{"compound": "the reaction CH3OH* → CH3O* + H* on Ir(211) precovered with 1.6 (EtCp) per nm²", "system": "1.82 nm² cell", "method": "harmonic transition-state theory on optB88-vdW//rev-vdW-DF2", "remark": "the same calculation in rev-vdW-DF2 missed its lab check on clean surfaces' barriers; any barrier to entering the layer is left out", "log10(sr) at 300 °C, with sr the reactive sticking coefficient without blocking by the layer": 0.0}
{"compound": "fluorinated (-111) surface of monoclinic ZrO2 with 18.0 F atoms per nm²", "system": "reaction ZrH4* → Zr vacancy + ZrH4(g) at a top Zr atom (originally bonded to 6 F; already out on the surface, 6.4 Å from its lattice site), in a rebuilt form of the surface, 1.33 nm² cell", "method": "rev-vdW-DF2//r2SCAN+rVV10", "remark": "not checked against measurements; includes a rearrangement of the surface; the surface has many rebuilt forms, and lower ones may exist; the surface is metastable, as it has a lower form", "etch product desorption energy [eV]": 3.84}
{"compound": "ZrB2", "space_group": "P6/mmm", "system": "AlB2-type structure, in tension along [0001], other stresses relaxed", "method": "PBEsol", "remark": "the same calculation in r2SCAN missed its lab check", "tensile σ_ideal (first true-stress peak) [GPa]": 58.0}
{"compound": "(111) face of silicon in which each topmost atom carries one CH3", "system": "C atom (in C2H4; bonded to 2 H and C, and to C of the surface) of reacted C2H4 (turned into C3H7 (with CH3 from the slab, on Si)), coverage 0.87 per nm²", "method": "r2SCAN ΔSCF on r2SCAN+rVV10 geometries", "remark": "not checked against measurements; other products may be lower", "C 1s BE shift (reference: C attached to C and 2 H in C2H4 vapor) [eV]": -1.90, "ΔBE_initial-state(C 1s) vs. C bonded to 2 H and C in C2H4(g) [eV]": -0.04, "relaxation contribution to the C 1s chemical shift, referenced to carbon bonded to 2 H and one C in the free C2H4 molecule [eV]": -1.86}
{"compound": "a-In–Ga–Zn–O with cation ratio In:Ga:Zn = 3:1:2", "system": "In atom (neighbours O at 2.06, 2.13, 2.19, 2.22 and 2.22 Å; nearest metal Ga at 3.04 Å; 1.96 Å from the defect) at an O vacancy (charge +2; the missing O was bonded to 2 In, 1 Ga and 1 Zn; nearest metals In at 2.0 Å, Ga at 2.1 Å, In at 2.6 Å, Zn at 2.8 Å and Zn at 3.2 Å)", "method": "r2SCAN", "remark": "not checked against measurements; a learned potential made the glass; includes a lasting rearrangement of the glass; without the cell's charged background, about 0.2 eV higher per unit of positive charge; with the core hole its sign may differ", "In 1s BE shift (initial state only) vs. mean In BE of the defect-free film [eV]": 0.43, "ΔEB(In 1s, initial state) with respect to the same site in the defect-free cell [eV]": 0.51}
{"compound": "V_N near the interfaces of Si3N4 on polar-terminated GaN", "system": "1.4 Å into the GaN from interface 1, the Ga face, (0001), of GaN against Si3N4", "method": "r2SCAN", "remark": "one site in one model; the defect moves or rebonds away from this site; the same calculation in HSE06 missed its lab check", "thermodynamic charge-state transition energy (+1/-1) from the valence band top of GaN [eV]": 1.98}
{"compound": "hydroxylated wz-ZnO(0001) (5.6 μ-OH nm⁻²)", "system": "surface O atom (bonded to H and Zn, and to Si of the adsorbate; donating an H bond to O; 0.6 Å above the adsorbate-free surface's top heavy atom) beside intact adsorbed SiF4, coverage 0.92 per nm²", "method": "r2SCAN ΔSCF on r2SCAN+rVV10 geometries", "remark": "its lab check passed, but had no case like this; the slab has an unscreened polarization field; a bond of the surface opens", "ΔBE_final(O 1s) vs. substrate peak [eV]": 1.58}
{"compound": "Ni2Al3", "space_group": "P-3m1", "system": "scandium diffusing by the vacancy mechanism, on Al's site, paired with a vacancy of Al", "method": "r2SCAN", "remark": "not checked against measurements; the host rearranges differently round the pair and the lone vacancy; in the lowest pair an atom of Ni has filled the Al vacancy and left its own site empty", "binding energy of the solute–vacancy pair (positive values mean binding) [eV]": 0.79}
{"compound": "α-cristobalite SiO2(101) surface with 2.4 OSi(CH3)3 and 2.4 OH groups per nm²", "system": "C atom (in a molecule with no bond to the surface; bonded to 2 H, O and C) of intact adsorbed BuOH, coverage 0.61 per nm²", "method": "r2SCAN on r2SCAN+rVV10 geometries", "remark": "one of several forms of this termination", "C Bader charge (ground state) [e]": 0.46, "QTAIM charge of C in the presence of the core hole, including the hole's charge [e]": -0.58, "Bader electrons gained by the adsorbate upon core-hole creation (overestimates the charge transfer)": 0.09}
{"compound": "a-In–Ga–Zn–O with cation ratio In:Ga:Zn = 1:3:2", "system": "O atom (of a hydroxyl; neighbours Zn at 2.03 Å (which has 4 O), In at 2.22 Å (5 O), Ga at 2.27 Å (5 O); H at 0.975 Å; 0.98 Å from the defect) at interstitial H (charge +1; as a hydroxyl; nearest metals Zn at 2.2 Å, Zn at 2.4 Å, In at 2.6 Å, Zn at 2.6 Å and Ga at 2.9 Å), 1 eV broadening, energy scale calibrated to ZnO's measured peak", "method": "r2SCAN with half a core hole", "remark": "such values missed their lab check; a learned potential made the glass", "oxygen K-edge XAS onset (0.25 Mb cross-section threshold) [eV]": 533.47, "center of mass of the O K-edge XAS spectrum between 528 and 548 eV [eV]": 540.13, "energy position of peak 1 of 3 in the O K-edge X-ray absorption near-edge structure [eV]": 534.9, "hν at the 2nd of 3 O K-edge absorption maxima [eV]": 539.6, "hν at O K-edge XAS peak 3 of 3 [eV]": 546.8}
{"compound": "amorphous Ga2O3", "system": "O atom (bonded to 3 Ga; 2.68 Å from the defect) at an O vacancy (charge +2; the missing O was bonded to 3 Ga; nearest metals Ga at 2.1 Å, Ga at 2.2 Å, Ga at 3.0 Å, Ga at 3.1 Å and Ga at 3.3 Å)", "method": "r2SCAN", "remark": "such values missed their lab check; a learned potential made the glass", "electric quadrupole coupling constant C_Q of the O-17 nucleus [MHz]": 6.50, "asymmetry parameter η of the electric field gradient tensor": 0.47}
{"compound": "a-In–Ga–Zn–O with cation ratio In:Ga:Zn = 2:3:1", "system": "O atom (bonded to 3 Ga; 3.38 Å from the defect) at interstitial H (charge -1; as a hydroxyl; nearest metals Ga at 2.4 Å, Ga at 2.5 Å, In at 2.6 Å, Ga at 2.7 Å and In at 2.9 Å)", "method": "HSE06 on r2SCAN geometries", "remark": "such values missed their lab check; a learned potential made the glass; it may ionize in a larger cell; metals trap two of the electrons, and in HSE06 such forms are almost never as stable as charge +1", "electric quadrupole coupling constant C_Q of the O-17 nucleus [MHz]": 5.98}